AgCu2TaS4 [P-42m]
functional: r2SCAN
gap slope with pressure: -20.1 meV/GPa
calculated gap slope with log volume: 0.70 eV
calculated least direct gap slope with log volume: 0.62 eV
hydrostatic bulk modulus: 34.6 GPa

Pd5Mg4Y [P4/mmm, no. 123]
functional: r2SCAN
resistivity times mean free path along worst axis: 12.3 ×10⁻¹⁶ Ω m²

Ag2PdCa [Cmcm, no. 63]
functional: r2SCAN
formation energy: -0.3 eV per atom

Al7Ag [P-1, no. 2]
functional: r2SCAN
mean Bader basin volume (Ag): 21.6 Å³
mean Bader basin volume (Al): 15.4 Å³

Mn2MgF6 [P42/mnm, no. 136]
functional: r2SCAN+U
mean spins with what they induce (Mn): 5 μB

Rb2CsBP2 [C2/c, no. 15]
functional: r2SCAN+rVV10
quadrupole coupling size (Rb): 10.4 MHz
highest NQR line (Rb): 5.25 MHz
field gradient Vzz (B): -2.90 ×10²¹ V/m²
field gradient's asymmetry (B): 0.02
quadrupole coupling size (B): 2.84 MHz
highest NQR line (B): 1.42 MHz

CoSO4 (cobalt sulfate) [I-4, no. 82]
functional: r2SCAN+U
largest spin moment within a sphere: 2.54 μB
observed: CoSO4 (β, Pnma): ordered moment = 3.8 μB (for Co, 4.2 K)

CeCs2Se2I2 [I4/mmm, no. 139]
functional: r2SCAN+rVV10
hole mass (in the ab plane): 0.38 m_e

La3ZnAl3Ge2 [P-62m]
functional: r2SCAN
field gradient Vzz (Ge): -12.7 ×10²¹ V/m²
field gradient's asymmetry (Ge): 0.00
quadrupole coupling size (Ge): 60.3 MHz
highest NQR line (Ge): 10.0 MHz

SrBaPH [Amm2, no. 38]
functional: r2SCAN+rVV10 shifted to the HSE06 gap
refractive index at 589 nm (along a): 2.95
refractive index at 589 nm (along b): 3.02
refractive index at 589 nm (along c): 3.06

Pb2Al2Si2O9 [Pbcn]
functional: r2SCAN
distance to the next valence band: 0.02 eV

SnCdCu2Te3Se [Cm, no. 8]
functional: r2SCAN+rVV10
electrons per atom (filled shells, Cu 3d): 9.8
band centre from the valence band top (filled shells, Cu 3d): -2.27 eV
electrons per atom (filled shells, Cd 4d): 10
band centre from the valence band top (filled shells, Cd 4d): -9.08 eV
electrons per atom (filled shells, Sn 5s): 1.4
band centre from the valence band top (filled shells, Sn 5s): -8.37 eV